Simulation summary

formula	space group	case	theory	remark	result
Ti₃Nb₂C₄	C2/m, No. 12	(010)-plane biaxial strain: -1.2%	WC	-	DOS near E_F (about ±0.2 eV) 0.357 states/eV per atom
TiVCSi	P-3m1, No. 164	under uniaxial strain of -1.6% in the [0001] direction	r2SCAN meta-GGA	-	DOS near E_F (about ±0.2 eV) 0.428 states/eV per atom; E_strain 2.685 meV/atom; σ (uniaxial, tension positive) -4.761 GPa
PtAg₃Ga₄	R3, No. 146	-	vdW-DF3-opt2	-	DOS near E_F (about ±0.2 eV) 0.385 states/eV per atom
UCoGa5	P4/mmm	+1.5% biaxial strain in the (001) plane	TM	-	DOS near E_F (about ±0.2 eV) 0.509 states/eV per atom
Ti₅Ta	Amm2, No. 38	-	DFT-LDA	-	DOS near E_F (about ±0.2 eV) 1.429 states/eV per atom
ordered Ta₀.₁Nb₀.₉	P4/mmm, No. 123	biaxially strained by +2% in the (001) plane, cell otherwise fixed	DFT (PBEsol)	doubtful: the k-mesh, or the interpolation on it, may be too coarse	DOS near E_F (about ±0.2 eV) 1.628 states/eV per atom
ZrCuGe₂	P4/nmm, No. 129	-	r2SCAN meta-GGA	-	DOS near E_F (about ±0.2 eV) 0.393 states/eV per atom
Pb2Te2Se	Cmcm	-	HSE06 hybrid DFT	-	DOS near E_F (about ±0.2 eV) 0.467 states/eV per atom
LiScRhPt	F-43m, No. 216	at the lattice parameters of MgScRhPt	vdW-DF-C09	-	DOS near E_F (about ±0.2 eV) 0.328 states/eV per atom; average Fermi velocity 7.743 10⁵ m/s
CoAg	R-3m, No. 166	pressure: 8 GPa	DFT-LDA	-	DOS near E_F (about ±0.2 eV) 1.193 states/eV per atom; average Fermi velocity 3.107 10⁵ m/s; spin polarisation of the electronic states near the Fermi level -74.13 %; maximum local spin moment 1.632 μ_B; magnetocrystalline anisotropy per atom (positive favours an easy axis over an easy plane) -0.097 meV/atom; volumetric magnetocrystalline anisotropy K_mc (positive for easy axis, negative for easy plane) -1.181 MJ/m³
ZnMoO₃	R3c, No. 161	-	r2SCAN meta-GGA	-	DOS near E_F (about ±0.2 eV) 0.554 states/eV per atom
La₂Pd₂Ag	Cmmm, No. 65	(001)-plane biaxial strain: -1%	DFT (PBEsol)	-	DOS near E_F (about ±0.2 eV) 0.690 states/eV per atom; E_strain 1.859 meV/atom; mean in-plane stress σ_∥ (positive = tensile) -1.217 GPa
WPt₂Se₃Te₃	Cm, No. 8	pressure: 4 GPa	MGGAC	-	DOS near E_F (about ±0.2 eV) 0.601 states/eV per atom
CrPt₆Mn	P4/mmm, No. 123	-	PBEsol+SOC	-	DOS near E_F (about ±0.2 eV) 1.075 states/eV per atom; maximum local spin moment 3.685 μ_B; magnitude of the largest atomic orbital magnetic moment 0.175 μ_B
HfMgTi₂Sb₂	I4mm, No. 107	at the lattice parameters of HfMgTi₂Bi₂	vdW-DF-C09	doubtful: the average over energy may be far from the value at the Fermi level itself, and can even change the other way	DOS near E_F (about ±0.2 eV) 0.869 states/eV per atom
TiWCSi	R3m, No. 160	-	rSCAN	-	DOS near E_F (about ±0.2 eV) 0.702 states/eV per atom; average Fermi velocity 3.895 10⁵ m/s